Ag (001) in contact with ZnO (10−10) by r2SCAN+rVV10 (remark: this method failed a lab check: a work of adhesion's change between two substrates) => work of separation 1.23 J/m², work of adhesion (at most twice the metal's surface energy) 1.23 J/m², contact angle 92.9 degrees
In0.4375Al0.5625As0.6875Sb0.3125/In0.4375Al0.5625As0.3125Sb0.6875 heterostructure grown on InAs(001) by HSE06 with spin–orbit coupling => electron barrier from the first layer into the second 0.302 eV, hole barrier from the first layer into the second -0.248 eV, calculated first layer's gap 1.03 eV, calculated second layer's gap 1.08 eV
Sc2Ge [Pnma], partner: Mg(0001), face: (2 1 0) by DFT-PBEsol => work of adhesion to Mg(0001) by PBEsol 1.57 J/m²
HfNi on an a-Al2O3 substrate by r2SCAN with HSE06 band edges (remark: a learned potential made the glass; doubtful) => hole barrier 4.56 eV
CaSe (100) [Fm-3m] covered by GaSb (110) [F-43m] by r2SCAN+rVV10 with HSE06 band edges => valence offset (film less substrate) 1.46 eV, conduction offset (film less substrate) -0.771 eV
Zn (0001) in contact with La2O3 (0001) by r2SCAN+rVV10 (remark: this method failed a lab check: a work of adhesion's change between two substrates) => work of separation 0.740 J/m², work of adhesion (at most twice the metal's surface energy) 0.738 J/m², contact angle 73.8 degrees
SrTiO3 (100) [Pm-3m] on a SiC (100) [F-43m] substrate, coincidence cell 2 by r2SCAN+rVV10 => shortest distance across 1.66 Å
Nb (100) [Im-3m]/Mg2NF (001) [I41/amd] interface by r2SCAN+rVV10 with HSE06 band edges (remark: this method failed a lab check: a barrier's change between two metals on one substrate) => electron barrier 0.667 eV, hole barrier 3.01 eV